Within revPBE, Ga2NP (P3m1) (-3% (0001) biaxial strain) is found to have a total density of states (TDOS) at EF of 0.114 states/eV per atom.

Within GGA-PBEsol, Sr2VMoO6 (Fm-3m) (remark: not the ground state; doubtful; without LO-TO splitting) is found to have an ω_max(Γ) of 753 cm^-1.